Simulation summary

Within HSE06 on r²SCAN geometries, an O atom (bonded to 1 In and 2 Ga; 2.38 Å from the defect) at interstitial H (charge -1; as H on metal; nearest metals Zn at 1.7 Å, Ga at 1.7 Å, Ga at 3.1 Å, In at 3.4 Å and In at 3.4 Å) in amorphous-phase InGaZnO4 (remark: such values missed their lab check; a learned potential made the glass; usually not the lowest form at this charge; includes a lasting rearrangement of the glass) is found to have a quadrupole coupling C_Q of ¹⁷O of 5.99 MHz.